Calculated properties

transition-state theory on rev-vdW-DF2//r2SCAN+rVV10 run on bare noncrystalline HfO2, methoxo(methyl)bis(methylcyclopentadienyl)hafnium adsorbed, 1.19 nm² cell, gas at 10 Pa (remark: this method missed its lab check on desorption; crowded by its periodic images; one patch of a glass that a learned potential made; the adsorbed molecule has a nearly broken bond) finished: log10 of the equilibrium fractional coverage by the intact molecule at 250 °C, ignoring reactions = 0.0
transition-state theory on optB88-vdW//r2SCAN+rVV10 run on bare W(110), HfCl4 adsorbed on a full inhibitor layer of phenol (bound by phenol → C6H5O* + ½ H2; 2.7 per nm²), less one molecule per cell,, 1.48 nm² cell, gas at 10 Pa (remark: not checked against measurements; with estimated vibrations) finished: log10 of the equilibrium fractional coverage by the intact molecule at 250 °C, ignoring reactions = 0.0
transition-state theory on rev-vdW-DF2//r2SCAN+rVV10 run on pristine TiN(100), MoCl5 adsorbed on a full inhibitor layer of methanesulfonic acid (bound by MeSO3H → CH3SO3* + ½ H2; 5.6 per nm²), 1.78 nm² cell, gas at 10 Pa (remark: not checked against measurements; the adsorbed precursor is ionized, so this holds only at about one per cell; with estimated vibrations) finished: log10 of the equilibrium fractional coverage by the intact molecule at 400 °C, ignoring reactions = -7.8
transition-state theory on rev-vdW-DF2//r2SCAN+rVV10 run on clean (110) surface of molybdenum, MoCl5 adsorbed on a full inhibitor layer of iodoethane (bound by EtI → C2H5* + I*; 2.6 per nm²), 1.54 nm² cell, gas at 10 Pa (remark: not checked against measurements; the inhibitors move aside, over an unknown barrier; with estimated vibrations) finished: log10 of the equilibrium fractional coverage by the intact molecule at 400 °C, ignoring reactions = 0.0
transition-state theory on rev-vdW-DF2//r2SCAN+rVV10 run on clean (111) surface of copper, bis(acetylacetonato)dicarbonylruthenium adsorbed on a full inhibitor layer of aniline (bound by aniline → C6H6N* + ½ H2; 5.4 per nm²), less one molecule per cell,, 1.48 nm² cell, gas at 10 Pa (remark: not checked against measurements; with estimated vibrations) finished: log10 of the equilibrium fractional coverage by the intact molecule at 250 °C, ignoring reactions = -10.8
transition-state theory on rev-vdW-DF2//r2SCAN+rVV10 run on clean (0001) surface of cobalt, tetrakis(ethylmethylamido)hafnium adsorbed, 1.47 nm² cell, gas at 10 Pa (remark: this method missed its lab check on desorption) finished: log10 of the equilibrium fractional coverage by the intact molecule at 250 °C, ignoring reactions = -0.4
transition-state theory on rev-vdW-DF2//r2SCAN+rVV10 run on amorphous SiO2 with Si-bound CH3 groups at an areal density of 4.1 nm⁻², bis(cyclopentadienyl)ruthenium adsorbed, 1.45 nm² cell, gas at 10 Pa (remark: not checked against measurements; one patch of a glass that a learned potential made; the slab may have a lower form) finished: log10 of the equilibrium fractional coverage by the intact molecule at 250 °C, ignoring reactions = -8.5
transition-state theory on optB88-vdW//r2SCAN+rVV10 run on amorphous WO3 with 4.1 OH per nm² (a model of tungsten's native oxide), carrying the product of MoO2(acac)2 → MoO2(acac)* + acac*, H2 adsorbed, 1.46 nm² cell, gas at 10 Pa (remark: not checked against measurements; one patch of a glass that a learned potential made; the precursor's own reaction is doubtful) finished: log10 of the equilibrium fractional coverage by the intact molecule at 250 °C, ignoring reactions = -7.3
transition-state theory on r2SCAN+rVV10 run on clean (111) surface of platinum, MoO2Cl2 adsorbed on a full inhibitor layer of butanal (bound by butanal → C4H7O* + ½ H2; 5.4 per nm²), 1.67 nm² cell, gas at 10 Pa (remark: not checked against measurements; the reference layer relaxed to a lower form; with estimated vibrations) finished: log10 of the equilibrium fractional coverage by the intact molecule at 400 °C, ignoring reactions = -10.3
transition-state theory on optB88-vdW//r2SCAN+rVV10 run on bare Ru(0001), HfCl4 adsorbed on a full inhibitor layer of p-toluidine (bound by toluidine → C7H8N* + ½ H2; 1.9 per nm²), 1.57 nm² cell, gas at 10 Pa (remark: not checked against measurements; with estimated vibrations) finished: log10 of the equilibrium fractional coverage by the intact molecule at 250 °C, ignoring reactions = -3.7
transition-state theory on ωB97M-V//r2SCAN+rVV10 run on O-MoO2Br*-bearing amorphous Al2O3 surface with 7.2 OH per nm², made by O-H* + MoO2Br2 → O-MoO2Br* + HBr, H2 adsorbed, 1.11 nm² cell, gas at 10 Pa (remark: not checked against measurements; one patch of a glass that a learned potential made; the slab has a lower form) finished: log10 of the equilibrium fractional coverage by the intact molecule at 250 °C, ignoring reactions = -7.6
transition-state theory on rev-vdW-DF2//r2SCAN+rVV10 run on OH-terminated amorphous Ta2O5 (4.7 OH nm⁻²), (1,3-cyclohexadiene)(p-cymene)ruthenium adsorbed, 1.27 nm² cell, gas at 10 Pa (remark: not checked against measurements; one patch of a glass that a learned potential made; the slab has a lower form) finished: log10 of the equilibrium fractional coverage by the intact molecule at 250 °C, ignoring reactions = -4.6
transition-state theory on r2SCAN+rVV10 run on amorphous Si2N2O slab bearing NH2 (1.7 nm⁻²), OH (3.4 nm⁻²) and NH (3.4 nm⁻²), bis(ethylcyclopentadienyl)ruthenium adsorbed on a full inhibitor layer of (dimethylamino)trimethylsilane (bound by SiMe3(NMe2) + H* → SiC3H9* + C2H7N; 2.5 per nm²), 1.18 nm² cell, gas at 10 Pa (remark: not checked against measurements; one patch of a glass that a learned potential made; the slab has a lower form; with estimated vibrations) finished: log10 of the equilibrium fractional coverage by the intact molecule at 250 °C, ignoring reactions = -8.7
transition-state theory on optB88-vdW//r2SCAN+rVV10 run on native cobalt oxide, modelled as wurtzite CoO(0001) with 5.7 bridging OH/nm², bis(ethylcyclopentadienyl)ruthenium adsorbed on a full inhibitor layer of butylphosphonic acid (bound by BuPO3H2 → PC4H10O3* + H*; 2.8 per nm²), 1.40 nm² cell, gas at 10 Pa (remark: not checked against measurements; this method nearly closes the oxide's gap; with estimated vibrations) finished: log10 of the equilibrium fractional coverage by the intact molecule at 250 °C, ignoring reactions = -2.7